First-principles data

Rb$_{2}$Cu$_{2}$HfTe$_{4}$ (#12), arsenic dopant on a tellurium site (3-fold site), 12.5% As by DFT (PBEsol) (remark: doubtful) → density of states within about 0.4 eV of the Fermi level 0.208 states/eV per atom
HfTe$_{3}$ (#11) by rev-vdW-DF2 → density of states within about 0.4 eV of the Fermi level 0.326 states/eV per atom
Cu$_{3}$SbS$_{4}$ (#215), magnesium dopant on a copper site, 1 in 12 by DFT (PBEsol) → density of states within about 0.4 eV of the Fermi level 0.332 states/eV per atom
RbCu$_{4}$Se$_{3}$ (#123), gold dopant on a copper site, 1 in 16 by optB88-vdW → density of states within about 0.4 eV of the Fermi level 0.490 states/eV per atom
rhombohedral LaCuO$_{3}$, neutral antisite lanthanum on the copper sublattice, 40-atom cell by DFT (PBEsol) → density of states within about 0.4 eV of the Fermi level 0.223 states/eV per atom
Sc$_{3}$RhAu$_{2}$ (#123), neutral antisite gold on the rhodium sublattice, 24-atom cell by SCAN+rVV10 → density of states within about 0.4 eV of the Fermi level 0.574 states/eV per atom
HfZr$_{2}$Rh$_{2}$NiAl$_{3}$ (#8), neutral vacant aluminum site (site 1 of 2), 27-atom cell by DFT (PBEsol) → density of states within about 0.4 eV of the Fermi level 0.583 states/eV per atom
Zn2CdInGa2 (P4mm) by hybrid DFT (HSE06) → density of states within about 0.4 eV of the Fermi level 0.320 states/eV per atom